Simulation summary

Compound & Symmetry & Theory & 400–700 nm absorption cross section per volume of a sphere in water in the small-particle limit [μm²/μm³] & 700–1350 nm absorption cross section per volume of a sphere in water in the small-particle limit [μm²/μm³] \\
\hline
La3RhIn2Al3 & P-62m & r2SCAN meta-GGA & 15 & 5.3 \\
Mg₂Au₄Zn₃ & C2/m, #12 & r2SCAN meta-GGA & 14 & 2.1 \\
Pd₂SbTe₃ & P-3m1, #164 & r2SCAN meta-GGA & 14 & 3.3 \\
NiPdZnGa & P4mm, #99 & r2SCAN meta-GGA & 26 & 6.2 \\
Sc10Si3As3 & P-62m & r2SCAN meta-GGA & 15 & 6.2 \\
Cu₃TiTe₂S₂ & Cmm2, #35 & r2SCAN meta-GGA & 9.3 & 9.2 \\
Sc3RhGaAl2Si2 & Amm2 & r2SCAN meta-GGA & 10 & 4.0 \\
Nb₂FeAu & P4/mmm, #123 & r2SCAN meta-GGA & 13 & 3.5 \\
ordered Hf₁.₅Zr₀.₅N & P-3m1, #164 & r2SCAN meta-GGA & 17 & 7.1 \\
La₄Au₅Ge₂ & P2/m, #10 & r2SCAN meta-GGA & 20 & 6.4 \\
Li2Ag4InGa & P4/mmm & r2SCAN meta-GGA & 33 & 1.1 \\
ScHf3Pt12 & P4/mmm & r2SCAN meta-GGA & 6.8 & 1.9 \\
Sc₃Mg₃PtAu₂ & P-62m, #189 & r2SCAN meta-GGA & 25 & 5.6 \\
FeRh4ZnAl2 & P4/mmm & r2SCAN meta-GGA & 12 & 4.9 \\
YCu₂As₂O₄Se₂ & C2/m, #12 & r2SCAN meta-GGA & 7.8 & 2.4 \\
ScPtAs & F-43m, #216 & r2SCAN meta-GGA & 7.4 & 2.1 \\
La₂AgSb & P4/mmm, #123 & r2SCAN+rVV10 & 18 & 7.3 \\
FeNi₆Pd & P4/mmm, #123 & r2SCAN meta-GGA & 13 & 3.6 \\
Ti4Pd4Zn & I4/mmm & r2SCAN meta-GGA & 12 & 5.0 \\
Cu₂AuGeS₄ & I-42m, #121 & r2SCAN meta-GGA & 7.1 & 14 \\
Sc₃Ga & Immm, #71 & r2SCAN meta-GGA & 18 & 6.3 \\
VW₆Mo & P4/mmm, #123 & r2SCAN meta-GGA & 11 & 4.3 \\
Rh₄Pt₅Zn & P4/mmm, #123 & r2SCAN meta-GGA & 9.8 & 2.0 \\
Cu₃AuIn & Imma, #74 & r2SCAN meta-GGA & 24 & 2.6 \\
Ag₃Ga₃Sn & P6₃/mmc, #194 & r2SCAN meta-GGA & 9.0 & 2.1 \\
Y₄CoB₁₄ & P4/mnc, #128 & r2SCAN meta-GGA & 18 & 7.0 \\
Rh₂Cu₂Zn₃ & R-3m, #166 & r2SCAN meta-GGA & 21 & 5.7 \\
Sr₂Ir₄GaGe₃ & P-4m2, #115 & r2SCAN meta-GGA & 19 & 5.6 \\
LaMg3Pd2 & P6/mmm & r2SCAN meta-GGA & 28 & 4.2 \\
La₄Rh₃Si & Pmm2, #25 & r2SCAN meta-GGA & 14 & 4.5 \\
La2SI2 & R-3m & r2SCAN+rVV10 & 16 & 20 \\
Y4CSeS2 & P2/m & r2SCAN meta-GGA & 20 & 18 \\